{"formula": "reaction CH2CHO(g) + e⁻ → HCO⁺(g) + CH2⁻(g) + e⁻", "case": "parent molecule: vinoxy radical", "xc": "B2GP-PLYP-D3(BJ)//ωB97X-D3(BJ)", "remark": "not checked against measurements", "thermochemical reaction threshold ΔE(0 K) [eV]": 11.76}
{"formula": "Cu", "sg": "#225", "case": "substitutional-interstitial Ti-H pair (Ti on the Cu site), supercell size: 108 sites", "xc": "r²SCAN", "remark": "not checked against measurements; only an order of magnitude, with no vibrational entropy", "log₁₀ K_pair at 100 °C (dilute-limit equilibrium ratio of pair concentration to the product of isolated-solute concentrations, all per host atom)": 2.4, "log₁₀ K_pair at 400 °C (dilute-limit equilibrium ratio of pair concentration to the product of isolated-solute concentrations, all per host atom)": 1.9}
{"formula": "reaction (EtCp)* → cyclo[C(CHCH3)CHCHCHCH]* + H* on Al/Co-terminated CoAl(110)", "xc": "optB88-vdW//rev-vdW-DF2", "remark": "not checked against measurements", "reaction energy for separately adsorbed reactants and products [eV]": -0.36}
{"formula": "gaseous CH3NHCN", "case": "10 Pa in 100 Pa of N2", "xc": "unimolecular rate theory on r²SCAN-D4//PBE0-D3(BJ)", "remark": "the same calculation in ωB97M-V missed its lab check on main-group rates; faster routes may be missing", "upper-limit log10 k_tot (k_tot in s⁻¹), single-step unimolecular dissociation, all channels, 100 °C": -21.2, "upper-limit log10 k_tot (k_tot in s⁻¹), single-step unimolecular dissociation, all channels, 200 °C": -13.5, "upper-limit log10 k_tot (k_tot in s⁻¹), single-step unimolecular dissociation, all channels, 300 °C": -8.5, "upper-limit log10 k_tot (k_tot in s⁻¹), single-step unimolecular dissociation, all channels, 400 °C": -5.2, "temperature at which the upper bound on the total single-step unimolecular decomposition rate constant reaches 0.01 s⁻¹ [°C]": 535}
{"formula": "β-Si3N4", "sg": "#176", "case": "Ge–O complex (GeSi–ON), charge 0, spin 1/2, on the N site with 3 Si at a mean 1.73 Å, about Cs symmetry, nucleus: O with 2 Si at 1.64 Å, part of the defect, 3.21 Å from the atom with the most spin", "xc": "PBEsol on HSE06 geometries", "remark": "this charge is never the stable one", "isotropic hyperfine parameter a for ¹⁷O [MHz]": 0.28, "¹⁷O anisotropic hfi parameter (A∥ − a)/2 [MHz]": -0.12, "CQ(¹⁷O) [MHz]": -5.33, "site spin magnetisation (Voronoi-cell integration) [electrons]": 0.000}
{"formula": "an adlayer of NO on Si-terminated NbSi2(10-12)", "case": "1.53 nm² cell", "xc": "r²SCAN+rVV10//rev-vdW-DF2", "remark": "not checked against measurements; the surface itself rearranges; at best metastable in rev-vdW-DF2; may be too high, as it was run without spin", "average E_ads at 0.7 adsorbates/nm², negative for exothermic adsorption [eV]": -2.76, "average E_ads at 2.6 adsorbates/nm², negative for exothermic adsorption [eV]": -2.61, "average E_ads at 7.2 adsorbates/nm², negative for exothermic adsorption [eV]": -2.43, "average E_ads at 7.8 adsorbates/nm², negative for exothermic adsorption [eV]": -2.32, "average E_ads at 9.8 adsorbates/nm², negative for exothermic adsorption [eV]": -2.16}
{"formula": "amorphous indium gallium oxide with an atomic In:Ga ratio of 3:1", "case": "O atom (bonded to 3 In and 1 Ga at 1.88 to 2.39 Å), sample 2, generated by quenching, no defect introduced", "xc": "r²SCAN with semicore states", "remark": "such values missed their lab check; a learned potential made the glass", "NQCC C_Q for ¹⁷O [MHz]": -2.99}
{"formula": "amorphous SiO2 surface with an OH density of 4.1 nm⁻²", "case": "tetrakis(dimethylamido)hafnium adsorbed on a full inhibitor layer of butyl(dimethylamino)dimethylsilane (bound by SiMe2(nBu)(NMe2) + H* → SiC6H15* + C2H7N; 2.1 per nm²), lateral cell area: 1.45 nm²", "xc": "r²SCAN+rVV10", "remark": "not checked against measurements; one patch of a glass that a learned potential made; the slab has a lower form", "molecular E_ads, negative for exothermic adsorption [eV]": -0.83}
{"formula": "amorphous gallium zinc oxide with an atomic Ga:Zn ratio of 2:1", "case": "Zn atom (bonded to 5 O at 1.99 to 2.16 Å), sample 1, generated by quenching, no defect introduced", "xc": "LAK on r²SCAN geometries", "remark": "such values missed their lab check; a learned potential made the glass", "⁶⁷Zn C_Q [MHz]": 18.1}
{"formula": "sphalerite-type ZnO with Li and In occupying 8.33% and 8.33% of the cation sublattice, respectively", "case": "fully relaxed Zn40Li4In4O48 supercell, one special quasi-random structure", "xc": "r²SCAN+rVV10", "remark": "not checked against measurements", "a-axis lattice constant [Å]": 4.562}
{"formula": "cleavage of the Si–Si bond in the Si cluster model SiH2(OH)-SiH3 by HF in water", "case": "with 3 extra explicit water molecules and 1 M etchant, via an associative route", "xc": "DLPNO-CCSD(T)/CBS//B3LYP-D4 plus ωB97M-V/SMD solvation", "remark": "this method missed its lab check", "free energy of the pre-reaction complex with respect to the isolated reactants at 25 °C [kJ/mol]": 23.8, "Gibbs energy change from the separated reactants to the first intermediate (adduct) at 25 °C [kJ/mol]": 71.9, "ΔG‡ of TS2 (Si–Si scission, 25 °C) measured from the separated reactants [kJ/mol]": 94.9, "relative free energy of the bond-cleaved second intermediate bearing a new group on its center (25 °C, sum of isolated reactants set to zero) [kJ/mol]": 82.2, "Gibbs energy ΔG of the post-reactive complex relative to the reactants at infinite separation (25 °C) [kJ/mol]": -102.1}
{"formula": "low-density a-InGaZnO4 model with ρ = 4.75 g·cm⁻³", "case": "H atom (neighbours In at 1.92 Å (which has 4 O), In at 1.97 Å (4 O); nearest O at 2.69 and 2.72 Å) at an O vacancy holding one H (charge +1; as H on metal; the missing O was bonded to 3 In; nearest metals In at 2.2 Å, In at 2.2 Å, In at 3.0 Å, Zn at 3.2 Å and In at 3.7 Å)", "xc": "HSE06 on r²SCAN geometries", "remark": "such values missed their lab check, which had only other elements; a learned potential made the glass", "²H QCC (C_Q) [MHz]": 0.050, "electric-field-gradient (EFG) asymmetry η": 0.29}
{"formula": "H-precovered Si0.5Ge0.5(001)-(2×1), reaction site excepted", "case": "reaction SiH2Cl2(g) → SiH2Cl* + Cl* (dissociative adsorption) at the two atoms of one dimer (bare Si and bare Si), 2.46 nm² slab cell", "xc": "r²SCAN+rVV10", "remark": "one random arrangement of the alloy", "TS distance between the two Si atoms that become bonded [Å]": 3.05, "R(Cl-Si) in the transition-state geometry, new bond [Å]": 2.41, "d(Si–Cl) at the TS (bond cleaved) [Å]": 2.16, "lower limit of the transition-state imaginary frequency [cm^-1]": 55}
{"formula": "dissociation of adsorbed AlFI2 into adsorbed AlFI and an adsorbed I atom on Al-terminated γ-TiAl(110)", "xc": "RPBE//rev-vdW-DF2", "reaction barrier measured from the adsorbed reactant [eV]": 0.17, "transition-state energy referenced to the vapor-phase reactant [eV]": -1.34}
{"formula": "Al8Mo3", "sg": "C2/m", "case": "0.2 at.% excess Al, cell with β = 101°", "xc": "RPBE + transition-state theory with r²SCAN vibrations", "remark": "the same calculation in r2SCAN missed its lab check on diffusion in compounds; a lower path may exist", "activation energy for net-transport (not tracer) diffusion of Mo along the b axis at 300 °C [eV]": 3.72, "log₁₀(Db / cm² s⁻¹) for net Mo transport at 100 °C (non-tracer)": -52.5, "log₁₀(Db / cm² s⁻¹) for net Mo transport at 300 °C (non-tracer)": -35.0, "log₁₀(Db / cm² s⁻¹) for net Mo transport at 400 °C (non-tracer)": -30.1}
{"formula": "isolated C⁰–Pt⁰ atom pair", "case": "unrestricted formalism, lowest electronic state obtained", "xc": "scalar-relativistic r²SCAN", "spin-squared expectation value ⟨S²⟩ at 1.1 Å": 0.00, "spin-squared expectation value ⟨S²⟩ at 1.2 Å": 0.00, "spin-squared expectation value ⟨S²⟩ at 1.3 Å": 0.00, "spin-squared expectation value ⟨S²⟩ at 1.4 Å": 0.00, "spin-squared expectation value ⟨S²⟩ at 1.5 Å": 0.00}
{"formula": "pristine Ru(0001) slab", "case": "band of the up-and-down vibration of H bonded to three Ru (one mode per cell) at the reacting site before the step NMe2* + H* → HNMe2 (earlier: HNMe2 dissociates at a bond to H), lateral cell size 1.0 nm²", "xc": "GGA-PBEsol", "remark": "not checked against measurements", "integrated IR absorption intensity per cell, polarised along the surface normal [km/mol]": 0.0}
{"formula": "isolated Te⁰–Tl⁰ atom pair", "case": "zero of energy at infinitely separated atoms, lowest electronic state obtained", "xc": "scalar-relativistic LDA", "remark": "not checked against measurements; lacks spin-orbit coupling, which matters here", "V(r = 2 Å) [eV]": 1.493, "V(r = 2.2 Å) [eV]": -1.653, "V(r = 2.4 Å) [eV]": -2.868}
{"formula": "HfZrO4", "sg": "#7", "case": "La replacing Hf (LaHf), polar orthorhombic phase, Hf and Zr in alternate (001) planes, charge 0, spin 1/2, about C1 symmetry, nucleus: Hf with 7 O at 2.02 to 2.23 Å, 2.2 Å from the atom with the most spin", "xc": "HSE", "remark": "a lower, rearranged state exists; the defect's images may have set the spin's place", "site spin magnetisation (Voronoi-cell integration) [electrons]": -0.018, "l = 0 projected spin population in the atom's PAW sphere [electrons]": -0.001, "site-projected net spin of p character (PAW sphere) [electrons]": -0.001, "atomic d spin population ρd (PAW sphere) [electrons]": -0.018}
{"formula": "zircon-type ZrSiO4", "case": "Mg replacing Zr (MgZr)", "xc": "r²SCAN", "remark": "this charge state isn't settled", "QTAIM charge of the Mg atom with the defect in the +1 charge state [e]": 1.78}
{"formula": "the gas-phase dissociative electron attachment e⁻ + AlCl(SH) → Al(SH) + Cl⁻", "xc": "ωB97M-V//ωB97X-D3(BJ)", "remark": "not checked against measurements", "thermochemical reaction threshold ΔE(0 K) [eV]": -0.42}
{"formula": "clean Si(111)-2×2 with adatoms", "case": "band of the rock of SiH3 bonded to Si (4 modes per cell) at the reacting site after the step Si2H6(g) → SiH3* + SiH3* (at an adatom and the nearest rest atom (bare Si and bare Si)), 1.5 nm² cell", "xc": "GGA-PBEsol", "remark": "not checked against measurements; the product may have lower forms; rough, from few k-points", "infrared intensity per cell, sum of the two in-plane polarizations [km/mol]": 31}
{"formula": "amorphous In-Ga-Zn oxide (In:Ga:Zn = 3:1:2)", "case": "Zn atom (bonded to 4 O at 1.99 to 2.06 Å), defect-free, quenched sample 5", "xc": "r²SCAN with semicore states", "remark": "such values missed their lab check; a learned potential made the glass; the sign means little, as η is near 1", "⁶⁷Zn C_Q [MHz]": 17.5}
{"formula": "the aqueous cleavage of the Si-Cl bond of Si(OSiH3)2(OH)-Cl (a cluster model of SiO2 with leftover Cl) by F⁻", "case": "3 further explicit waters, etchant at 1 mol/L, associative path", "xc": "LC-ωPBE-D3(BJ)/SMD//B3LYP-D4", "remark": "this method missed its lab check", "free energy of activation ΔG_act (25 °C, max. rise from reactants or any prior minimum) [kJ/mol]": 36.1, "log₁₀(k_TST/s⁻¹) per bond (25 °C, [etchant] = 1 M)": 6.5}
{"formula": "gaseous MoCl5(NHtBu)", "case": "name: (tert-butylamido)pentachloromolybdenum", "xc": "ωB97M-V without VV10//ωB97X-D3(BJ)", "μ [D]": 5.59}
{"formula": "GaN", "case": "migration of the Sn_{Ga}–V_{Ga} pair, path: the lowest for long-range travel within one plane, charge -2", "xc": "GGA-PBEsol", "remark": "a rival form or path lies close; not checked against measurements", "lowest principal value of the elastic dipole difference, saddle point minus orientation-averaged ground state (positive = expansive) [eV]": -6.8, "intermediate principal value of the saddle-point elastic dipole tensor relative to the orientation-averaged ground state (positive = expansive) [eV]": 3.0, "largest principal value of the saddle-point elastic dipole tensor relative to the orientationally averaged ground-state dipole tensor (positive for lattice expansion) [eV]": 7.0}
{"formula": "amorphous gallium zinc oxide with an atomic Ga:Zn ratio of 5:1", "case": "O atom (bonded to 3 Ga; 3.72 Å from the defect) at interstitial H (charge -1; as a hydroxyl; nearest metals Ga at 2.4 Å, Ga at 2.6 Å, Ga at 2.6 Å, Ga at 2.8 Å and Zn at 2.8 Å)", "xc": "HSE06 on r²SCAN geometries", "remark": "such values missed their lab check; a learned potential made the glass; it may ionize in a larger cell; metals trap two of the electrons, and in HSE06 such forms are almost never as stable as charge +1; includes a lasting rearrangement of the glass; the sign means little, as η is near 1", "NQCC C_Q for ¹⁷O [MHz]": 4.59}
{"formula": "Al5W", "sg": "#182", "case": "0.2 at% W above stoichiometry", "xc": "RPBE + dilute-defect thermodynamics", "remark": "the same calculation in r2SCAN missed its lab check on diffusion in compounds", "effective Ea of diffusion by the Al vacancy mechanism at 300 °C, basal plane, sum of formation and migration energies [eV]": 1.55, "total effective activation energy Q for diffusion perpendicular to the c axis by the Al antisite/vacancy defect pair at 300 °C, sum of formation and migration terms [eV]": 10.09, "basal-plane apparent activation energy for diffusion by the Al interstitial mechanism at 300 °C, formation plus migration [eV]": 4.82}
{"formula": "amorphous HfO2 surface with an OH density of 6.7 nm⁻²", "case": "reaction CH3O3S* + H* → MeSO3H at a full inhibitor layer of methanesulfonic acid (bound by MeSO3H + OH* → CH3SO3* + H2O; 4.2 per nm²), lateral cell area: 1.19 nm²", "xc": "rev-vdW-DF2//r²SCAN+rVV10", "remark": "r2SCAN+rVV10 missed its lab check on layers' densities and losses; one patch of a glass that a learned potential made", "reaction energy to the separated products [eV]": 2.01}
{"formula": "gas-phase reaction [BH2(OH)]2 → 2 BH2(OH)", "xc": "PBE0-D3(BJ)", "remark": "not checked against measurements", "dissociation enthalpy (T = 298 K) [kJ/mol]": 38.7, "ΔS(298 K, 1 bar) for the reaction [J/(mol K)]": 182}
{"formula": "a Si vacancy near the interface of HfO2 on Si(001)", "case": "0.3 Å into the Si from interface 1, the upper (001) face of Si against HfO2, at a site bonded to 2 O + 2 Si", "xc": "HSE", "remark": "one site in one model; includes a wider rearrangement of the stack; not converged with the cell's size; this method missed its lab check", "effective correlation energy U (negative for negative-U behavior), charge state -1 [eV]": -0.62, "effective correlation energy U (negative for negative-U behavior), charge state -2 [eV]": 0.75}
{"formula": "amorphous indium gallium zinc oxide with an atomic ratio of In:Ga:Zn = 2:3:1", "case": "In atom (bonded to 6 O at 2.09 to 2.36 Å), sample 2, generated by quenching, no defect introduced", "xc": "r²SCAN with semicore states", "remark": "such values missed their lab check, which had only other elements; a learned potential made the glass", "nuclear quadrupole interaction constant C_Q(¹¹⁵In) [MHz]": 148}